At the PBEsol on HSE06 geometries level, a pair made of a zinc substitutional and a hydrogen interstitial defect in elemental silicon (charge 0, spin 1/2, about C1 symmetry, nucleus: Si with 4 Si at 2.36 to 2.37 Å, 3.76 Å from the atom with the most spin) (remark: probably depends on the cell's size; the isotropic part lacks core polarization) shows an isotropic hyperfine constant a(²⁹Si) of -7.08 MHz and an anisotropic part b of the silicon-29 hyperfine interaction (where A∥ = a + 2b) of -3.37 MHz.
According to HSE06, a pair made of substitutional boron on the carbon site and substitutional fluorine on the carbon site in 4H-carborundum (4H polytype, charge +1, spin 1/2, on the quasi-cubic site of C and the quasi-cubic site of C, about C1 symmetry, nucleus: Si with 4 C at 1.87 to 1.90 Å, 3.12 Å from the atom with the most spin) (remark: this charge is never the stable one; the isotropic part lacks core polarization) has an isotropic hyperfine constant a(²⁹Si) of -93.0 MHz and an anisotropic part b of the silicon-29 hyperfine interaction (where A∥ = a + 2b) of -1.16 MHz.
According to PBEsol on HSE06 geometries, C on Si's site next to interstitial O in alpha-quartz SiO2 [P3221] (charge +1, spin 1/2, about C1 symmetry, nucleus: Si with 4 O at 1.61 to 1.62 Å, 3.75 Å from the atom with the most spin) (remark: the isotropic part lacks core polarization) has an isotropic hyperfine constant a(²⁹Si) of -0.70 MHz and an anisotropic part b of the silicon-29 hyperfine interaction (where A∥ = a + 2b) of -0.29 MHz.
At the r2SCAN on HSE06 geometries level, substitutional arsenic on the silicon site in beta-trisilicon tetranitride [P6$_{3}$/m] (charge -2, spin 1/2, about C1 symmetry, nucleus: Si with 4 N at 1.70 to 1.75 Å, 2.7 Å from the atom with the most spin) (remark: this charge is never the stable one; the isotropic part lacks core polarization) shows an isotropic hyperfine constant a(²⁹Si) of -13.0 MHz and an anisotropic part b of the silicon-29 hyperfine interaction (where A∥ = a + 2b) of -1.44 MHz.